crystal  space group  theory  result
Rh₂Os₃NiTa₂  P4̄m2, no. 115  r²SCAN  elastic shear modulus 152 GPa; elastic modulus (E) 393 GPa
Ga₇Zn₄O₄N₇HF  Pmn2₁, no. 31  HSE06+D3  magnetic moment per atom 0.00 μ_B/atom